First-principles data

At the HSE06+D3(BJ) level, a complex of one sulfur vacancy and 2 fluorine atoms near the interface of amorphous HfO2 on single-layer MoS2 (1.5 Å into the monolayer MoS2 from interface 1) (remark: one site in one model; this method missed its lab check) shows a 0/-1 transition energy above the valence-band top of single-layer MoS2 of 1.42 eV.
At the r2SCAN+rVV10 level, a two-Al-backed O dangling-bond trap near the amorphous Al2O3/single-layer MoS2 interface (1.3 Å into the amorphous Al2O3 from interface 1) (remark: one site in one model; a metastable level in HSE06; the defect moves or rebonds away from this site; includes a wider rearrangement of the stack; its depth differs with its charge; the same calculation in HSE06 missed its lab check) shows a +1/0 transition energy above the valence-band top of single-layer MoS2 of 0.53 eV.